Crystal, Space group, Case, Theory, Result
β-H₂NiO₂, -, "neutral V_H center, vs. pure elements, 45 atoms/cell", rev-vdW-DF2, E_form 0.9 eV
Al₂NiCo, "P2₁, No. 4", -, MACE-MPA-0 (machine-learned potential), average volume per atom 12 Å³ per atom